Simulation summary

Crystal; Method; Remark; Result
YGe/6H-SiC(000-1) Schottky junction; r²SCAN with HSE06 band edges; this method failed its lab check; "electron Schottky barrier 2.11 eV; hole Schottky barrier 0.80 eV"
Cmcm TiSi2(021) on Pnma Sb2Se3(101); r²SCAN+rVV10 with HSE06 band edges; this method failed a lab check: a barrier's change between two metals on one substrate; "electron Schottky barrier 0.35 eV; hole Schottky barrier 1.00 eV"
AlGaN (Al content 50%)/AlGaN (Al content 25%) on a (0001) AlN substrate; HSE06 + spin-orbit coupling; this method failed a lab check: barrier for holes; valence band offset of Al0.5Ga0.5N with respect to Al0.25Ga0.75N -0.199 eV
tetragonal ZrSiSe(001)/cubic Lu2O3(100) stack; r²SCAN+rVV10; this method failed a lab check: work of separation; work of separation (WoS) 1.17 J m⁻²